With r2SCAN meta-GGA, we obtain for the (100) surface of V-Al compound V5Al [Cmmm, orthorhombic] (4.3-Å-thick slab) a surface energy of 2.51 J/m². Calculations on the (010) surface of La6NO5 [C2/m, monoclinic] (16.3-Å-thick slab) with BEEF-vdW (remark: doubtful: it includes the strain energy of another functional's geometry) yield a surface energy of 1.15 J/m². Calculations on the (010) surface of Y-Pd-Ga compound Y2PdGa2 [C2/m, monoclinic] (8.6-Å-thick slab) with r²SCAN+SOC (remark: doubtful: it includes the strain energy of another functional's geometry) yield a surface energy of 1.44 J/m². Calculations on the (100) surface of Rh-Ni-Cu compound RhNiCu2 [I-4m2, tetragonal] (5.5-Å-thick slab) with DFT (PBEsol) yield a surface energy of 2.27 J/m². Calculations on the (101) surface of D1a WNi4 (11.9-Å-thick slab) with r²SCAN+rVV10 yield a surface energy of 3.47 J/m². Calculations on the (001) surface of Rh-Pt-Pd compound RhPt8Pd2 [C2/m, monoclinic] (11.9-Å-thick slab) with r2SCAN meta-GGA yield a surface energy of 1.99 J/m². Calculations on the (11-20) surface of cadmium sulphide [R3m, rhombohedral] (10.3-Å-thick slab) with PET-OMat-S (machine-learned potential) yield a surface energy of 0.33 J/m². Calculations on the (11-20) surface of ordered AlAs0.5Sb0.5 [P3m1, trigonal] (8.3-Å-thick slab) with HSE06 hybrid DFT yield a surface energy of 0.55 J/m². With PET-OMat-S (machine-learned potential), we obtain for the (100) surface of CoMnS3 [P21/m] (22.6 Å film) a surface energy of 0.54 J/m². With BEEF-vdW, we obtain for the (10-10) surface of barium copper phosphide (Ba2Cu6P3) [P-62m, hexagonal] (20.0-Å-thick slab) (remark: doubtful: it includes the strain energy of another functional's geometry) a surface energy of 0.66 J/m². With BEEF-vdW, we obtain for the (11-20) surface of hafnium gallium carbide (Hf2GaC) [P63/mmc, hexagonal] (8.1-Å-thick slab) (remark: doubtful: it includes the strain energy of another functional's geometry) a surface energy of 2.41 J/m². With r²SCAN+rVV10, we obtain for the (110) surface of Co-Ni-Cu-Al compound CoNiCu3Al5 [P4mm, tetragonal] (8.2-Å-thick slab) a surface energy of 1.70 J/m².